Sr at the Ag position (SrAg) in tetragonal Ag$_5$(PO$_4$)Se in P4/nmm (2c site (0.25, 0.25, 0.03), most favorable growth conditions for this defect) was studied in r²SCAN with HSE06 band edges (remark: further charges may be stable), where its formation energy at the VBM for charge state +1 equals 1.04 eV and its formation energy at the VBM for charge state 0 equals 2.37 eV. Within DFT-r2SCAN, the (100) face of cubic DyCu4Ag in F-43m (top layer half a plane of Cu, then Ag and, on the other side, top layer half a plane of Cu, then Dy) is found to have an average surface formation energy of 1.55 J/m^2 and a mean surface stress (f$_{xx}$ + f$_{yy}$)/2 (tension positive) of 1.2 N/m. Within r²SCAN+rVV10 with HSE06 band edges, a Sn antisite on the As site (SnAs) in chalcopyrite MgSnAs$_2$ (in the growth environment that most promotes this defect) is found to have a ΔH$_f$ (E$_F$ = E$_{VBM}$ + E$_g$/2) of 1.50 eV. Mg on Si's site in 3C-SiC in F-43m was studied in DD-RSH-CAM (remark: further charges may be stable), where its 0–0 transition energy for electron capture starting from charge state 0 equals 1.38 eV, its reorganization energy for electron capture by the q = 0 defect equals 0.35 eV, its mean phonon energy of the q → q − 1 electron-capture transition with q = 0 equals 61 meV, its lower bound on the HR factor for electron capture at charge 0 equals 5.8, its classical electron capture barrier for charge state 0 equals 0.76 eV and its emission peak energy for radiative electron capture in charge state 0 equals 1.03 eV. Zr on Sb's site in rhombohedral SbI3 in R-3 (in equilibrium with the phases into which the crystal would decompose) was studied in r²SCAN+rVV10 with HSE06 band edges, where its formation energy at the VBM for charge state +1 equals -1.04 eV, its formation energy at the VBM for charge state 0 equals 0.73 eV, its formation energy at the VBM for charge state -1 equals 2.56 eV, its formation energy at the VBM for charge state -2 equals 4.57 eV and its formation energy at the VBM for charge state -3 equals 6.94 eV. Within r²SCAN+rVV10 with HSE06 band edges, Li on Cd's site in CdBeTe2 in I-42d (in the growth that favours it most) is found to have a formation energy at the VBM for charge state 0 of 0.92 eV and a formation energy at the VBM for charge state -1 of 0.98 eV. A H interstitial defect ($\mathrm{H_{i}}$) in orthorhombic indium tin oxide (In$_2$SnO$_5$) in Cmcm was studied in DFT-HSE06, where its charge-state transition level (1+/0) referenced to the VBM equals 2.89 eV and its charge-state transition level (1+/0) under the CBM equals 0.03 eV. A Ni self-interstitial (Ni(i)) in BaNiO2 in Cmcm, orthorhombic (in the growth that favours it most) was studied in r²SCAN with HSE06 band edges, where its ΔH$_f$ (E$_F$ = E$_{VBM}$ + E$_g$/2) equals 2.68 eV. Co at the Ga position (CoGa) in monoclinic GaTeF in Pm (site 1b, x/a = 0.14, y/b = 0.5, z/c = 0.52) was studied in r²SCAN+rVV10 with HSE06 band edges, where its 0–0 transition energy for electron capture starting from charge state 0 equals 2.21 eV, its reorganization energy for electron capture by the q = 0 defect equals 0.49 eV, its mean phonon energy of the q → q − 1 electron-capture transition with q = 0 equals 28 meV, its lower bound on the HR factor for electron capture at charge 0 equals 17.4, its classical electron capture barrier for charge state 0 equals 1.53 eV and its emission peak energy for radiative electron capture in charge state 0 equals 1.73 eV. Al interstitial migration in chalcopyrite GaAlP$_2$ (ion charge: 3, path: the easiest that leads in all three directions) was studied in r²SCAN on a learned potential's paths, where its migration barrier E$_m$ for 3D percolation equals 1.33 eV. Within r²SCAN with HSE06 band edges, Cr at the Mg position (CrMg) in majindeite (Mg$_2$Mo$_3$O$_8$) (2b position, fractional coordinates 1/3, 2/3, 0.44) (remark: further charges may be stable) is found to have a luminescence band width at 300 K for capture of a hole by the defect with charge 0 of 0.34 eV. Within DFT-r2SCAN, the dilute limit of P doping in CaF2-type CoSi$_2$ (remark: it replaces Si) is found to have a solution energy at the solubility limit of 0.18 eV and a ΔV of -1.1 Å³ per solute atom. Within r²SCAN with HSE06 band edges, an O monovacancy (VO) in monoclinic Pb$_2$(SO$_4$)F$_2$ in C2/c (site (-0.01, 0.26, 0.61), multiplicity 8, Wyckoff letter f) (remark: further charges may be stable) is found to have a 0–0 transition energy for electron capture starting from charge state +2 of 3.29 eV, a reorganization energy for electron capture by the q = +2 defect of 3.09 eV, a mean phonon energy of the q → q − 1 electron-capture transition with q = +2 of 13 meV, a lower bound on the HR factor for electron capture at charge +2 of 241.5 and a classical electron capture barrier for charge state +2 of 0.00 eV. The (001) surface plane of tetragonal erbium platinum silicide (ErPt$_2$Si$_2$) in I4/mmm (outermost layer Er, subsurface Si) was studied in DFT-r2SCAN, where its E$_{vac}$ − E$_F$ equals 2.8 eV. The (111) surface plane of cubic Y$_2$(CO$_3$)$_3$ in I2$_1$3 (outermost layer 3 O, subsurface 3 O, 3 O and 3 C and, on the other side, outermost layer 3 O, subsurface 3 O and YC$_3$O$_3$) was studied in DFT-r2SCAN, where its average surface formation energy equals 0.63 J/m^2, its energy of filled surface states above the top of the valence band equals 1.23 eV, its surface LUMO depth below the bulk conduction band minimum equals 0.35 eV and its mean surface stress (f$_{xx}$ + f$_{yy}$)/2 (tension positive) equals 0.7 N/m. Within r²SCAN with HSE06 band edges, La at the Ba position (LaBa) in monoclinic Ba$_2$Sc$_2$(B$_2$O$_5$)(BO$_3$)$_2$ in C2/c (remark: further charges may be stable) is found to have a number of unpaired electrons (q = +1) of 0.00 and a number of unpaired electrons (q = 0) of 1. Within r²SCAN with HSE06 band edges, the Se self-interstitial ($\mathrm{Se_{i}}$) in beta-Ga$_2$Se$_3$ in Cc (remark: further charges may be stable) is found to have a charge-state transition level (2+/1+) referenced to the VBM of 0.44 eV, a charge-state transition level (2+/1+) under the CBM of 1.67 eV, a charge-state transition level (1+/0) referenced to the VBM of 0.54 eV, a charge-state transition level (1+/0) under the CBM of 1.57 eV, a charge-state transition level (0/2−) referenced to the VBM of 1.99 eV and a charge-state transition level (0/2−) under the CBM of 0.12 eV. The (010) surface plane of orthorhombic Bi$_2$SeS$_2$ in Immm (outermost layer Bi$_2$SeS$_2$, subsurface Bi$_2$SeS$_2$) was studied in r²SCAN+rVV10, where its outward displacement of the outermost Bi atoms relative to the slab centre equals -0.17 Å, its outward displacement of the outermost Se atoms relative to the slab centre equals -0.26 Å and its outward displacement of the outermost S atoms relative to the slab centre equals -0.01 Å. Within r²SCAN with HSE06 band edges, Zr at the Bi position (ZrBi) in bismite (Bi$_2$O$_3$) (on the 4e position, fractional coordinates 0.46, 0.54, 0.72) (remark: further charges may be stable) is found to have a charge-state transition level (1+/1−) referenced to the VBM of 2.74 eV and a charge-state transition level (1+/1−) under the CBM of 0.63 eV. Within DFT-r2SCAN, the (001) surface of Cu2BeSnS4 in I-42m (ending in half a plane of Cu over 2 S) is found to have a surface formation energy of 0.5 J/m^2. Within DFT-HSE06, the (001) surface plane of Ruddlesden-Popper Sr$_2$MnO$_4$ (outermost layer O, subsurface Sr, from the bulk band edges) is found to have a valence band maximum below the vacuum level of 4.6 eV. Cl at the S position (ClS) in trigonal barium silver sulfide (BaAg$_2$S$_2$) in P$\bar{3}$m1 was studied in DFT-HSE06, where its charge-state transition level (1+/0) referenced to the VBM equals 1.95 eV and its charge-state transition level (1+/0) under the CBM equals 0.01 eV. Within r²SCAN with HSE06 band edges, a S monovacancy (VS) in tetragonal TbSF in P4/nmm (remark: further charges may be stable; 4f levels left out) is found to have a charge-state transition level (2+/1+) referenced to the VBM of 1.97 eV and a charge-state transition level (2+/1+) under the CBM of 0.20 eV. The O self-interstitial ($\mathrm{O_{i}}$) in monoclinic AuAsO$_4$ in C2/c was studied in DFT-HSE06 (remark: further charges may be stable), where its charge-state transition level (1+/0) referenced to the VBM equals 1.00 eV, its charge-state transition level (1+/0) under the CBM equals 2.72 eV, its charge-state transition level (0/1−) referenced to the VBM equals 3.15 eV and its charge-state transition level (0/1−) under the CBM equals 0.57 eV.